Simulation summary

Q: What does rev-vdW-DF2 give for RuO4(ads) → RuO3(ads) + O(ads) on the Ru(10-15) surface (remark: this method puts whole depositions too far uphill)?
A: The ΔE_rxn (species adsorbed separately) is -0.93 eV.